Within r²SCAN, CuNbO4 (space group C2/m) is found to have a mass density of 5.17 g/cm^3, a cohesive energy per atom of 5.31 eV per atom and a density of states at the Fermi energy of 0.09 per eV per atom.

Zr<sub>5</sub>O<sub>2</sub>N<sub>4</sub>I<sub>4</sub> (space group Pmm2) was studied in r2SCAN+rVV10, where its mass density equals 5.43 g/cm^3, its decomposition energy ΔE<sub>d</sub> (compound minus competing phases) equals 77 meV per atom and its cohesive energy per atom equals 6.06 eV per atom.

W<sub>6</sub>B (tungsten boride) (space group Cmcm) was studied in r²SCAN, where its mass density equals 18.45 g/cm^3, its decomposition energy ΔE<sub>d</sub> (compound minus competing phases) equals 9 meV per atom, its cohesive energy per atom equals 7.82 eV per atom and its density of states at the Fermi energy equals 0.36 per eV per atom.

Within r²SCAN, Sr<sub>3</sub>ScInSb<sub>4</sub> (strontium scandium indium antimonide) (space group P2<sub>1</sub>2<sub>1</sub>2<sub>1</sub>) is found to have a mass density of 4.88 g/cm^3, a decomposition energy ΔE<sub>d</sub> (compound minus competing phases) of 60 meV per atom and a cohesive energy per atom of 3.47 eV per atom.

Within r2SCAN+rVV10, La<sub>2</sub>Yb<sub>2</sub>Te<sub>5</sub> (lanthanum ytterbium telluride) (space group Pmc2<sub>1</sub>) is found to have a mass density of 7.14 g/cm^3, a decomposition energy ΔE<sub>d</sub> (compound minus competing phases) of 14 meV per atom, a cohesive energy per atom of 4.68 eV per atom and a density of states at the Fermi energy of 0.36 per eV per atom.

Within r2SCAN+U, BaVO(H<sub>2</sub>PO<sub>4</sub>)(PO<sub>4</sub>)·H<sub>2</sub>O (space group P2<sub>1</sub>/c) is found to have a mass density of 3.54 g/cm^3 and a decomposition energy ΔE<sub>d</sub> (compound minus competing phases) of 0 meV per atom.

Na<sub>3</sub>Ni<sub>2</sub>RuO<sub>6</sub> (sodium nickel ruthenium oxide) (space group Fddd) was studied in r2SCAN+U, where its mass density equals 5.11 g/cm^3 and its decomposition energy ΔE<sub>d</sub> (compound minus competing phases) equals 20 meV per atom.

Sr<sub>3</sub>GeO<sub>5</sub> (space group P4/ncc) (spin polarisation off) was studied in r²SCAN, where its mass density equals 4.96 g/cm^3 and its cohesive energy per atom equals 5.40 eV per atom.

Within r²SCAN, cubic distrontium silicide (space group Fm-3m) is found to have a mass density of 3.04 g/cm^3, a decomposition energy ΔE<sub>d</sub> (compound minus competing phases) of 6 meV per atom and a cohesive energy per atom of 3.21 eV per atom.

Within r²SCAN, Li<sub>2</sub>IrSe<sub>6</sub> (lithium iridium selenide) (space group P2<sub>1</sub>/c) (spin polarisation off) is found to have a mass density of 6.17 g/cm^3, a cohesive energy per atom of 3.43 eV per atom and a density of states at the Fermi energy of 0.334 per eV per atom.

Within r2SCAN+U, Y<sub>3</sub>TiO<sub>6</sub> (yttrium titanium oxide) (space group P1) is found to have a mass density of 5.05 g/cm^3 and a decomposition energy ΔE<sub>d</sub> (compound minus competing phases) of 84 meV per atom.

Cu<sub>2</sub>ZnO<sub>2</sub> (copper zinc oxide) (space group P-3m1) was studied in r²SCAN, where its mass density equals 7.33 g/cm^3, its decomposition energy ΔE<sub>d</sub> (compound minus competing phases) equals 261 meV per atom, its cohesive energy per atom equals 3.69 eV per atom and its density of states at the Fermi energy equals 0.59 per eV per atom.

Within r²SCAN, Sr6Ni3O11 (space group Immm) is found to have a mass density of 5.50 g/cm^3 and a cohesive energy per atom of 5.08 eV per atom.

Within r2SCAN+rVV10, Mn<sub>3</sub>InGaAs<sub>4</sub> (manganese indium gallium arsenide) (space group Pm) is found to have a mass density of 6.13 g/cm^3, a decomposition energy ΔE<sub>d</sub> (compound minus competing phases) of 45 meV per atom, a cohesive energy per atom of 3.51 eV per atom and a density of states at the Fermi energy of 0.33 per eV per atom.

CuCoVO<sub>4</sub> (copper cobalt vanadium oxide) (space group Cmcm) was studied in r2SCAN+U+rVV10, where its mass density equals 5.15 g/cm^3 and its decomposition energy ΔE<sub>d</sub> (compound minus competing phases) equals 4 meV per atom.

Ti<sub>3</sub>MoN<sub>5</sub> (titanium molybdenum nitride) (space group P2/m) was studied in r²SCAN, where its mass density equals 5.78 g/cm^3, its cohesive energy per atom equals 6.29 eV per atom and its density of states at the Fermi energy equals 0.23 per eV per atom.